DFT results

compound; system; functional; remark; mean length of the stretching bonds [Å]
hydrogen-terminated germanium (100)-(2×1) with one hydrogen atom at each end of every dimer; band of the Ge-H stretch of GeH bonded to three Ge (4 modes per cell) at the reacting site after the step Ge-H* + Hf(NEtMe)4 → Ge-Hf(NEtMe)3* + HNEtMe, 1.3 nm² supercell; rev-vdW-DF2; the product may have lower forms; 1.561
hydroxylated α-cristobalite SiO₂(101) (single silanols, 4.9 OH/nm²); "band of the symmetric Ga-C stretch of CH3 bonded to Ga (mixed with the motion of the slab's own bonds; 2 modes per cell) at the reacting site after the step O-H* + GaMe3 → O-GaMe2* + CH4, 1.6 nm² supercell"; rev-vdW-DF2; the product may have lower forms; 1.956
β-Si3N4(0001) with 6.0 NH2 and 6.0 NH per nm²; band of the N-H stretch of hydrogen-bonded NH bonded to two Si (2 modes per cell) at the reacting site after the step N-H* + SiMe2(NMe2)2 → N-SiMe(NMe2)2* + CH4, 1.5 nm² cell; rev-vdW-DF2; the product may have lower forms; 1.035
OH-modified Si(111) with one Si–OH bond at every surface Si atom; "band of the Si-O stretch of OH bonded to Si (mixed with the motion of the slab's own bonds; one mode per cell), 1.2 nm² supercell"; DFT (PBEsol); an idealized termination; 1.680
surface-hydroxylated α-Al₂O₃(0001) with bridge-bonded OH at an areal density of 15.3 nm⁻²; "band of the O-H stretch of hydrogen-bonded OH bonded to two Al (the lower in wavenumber of 2 such; one mode per cell) at the reacting site after the step O-H* + Hf(MeCp)2Me(OMe) → O-Hf(MeCp)2(OMe)* + CH4, 1.4 nm² supercell"; rev-vdW-DF2; the product may have lower forms; 0.985
H-saturated Si₀.₅Ge₀.₅(100)-(2×1) with one H per dimerized surface atom; "band of the Si-H stretch of SiH bonded to two Ge and Si (mixed with the Si-H stretch of SiH bonded to Ge and two Si; 2 modes per cell), 1.2 nm² supercell"; rev-vdW-DF2; one random arrangement of the alloy; 1.505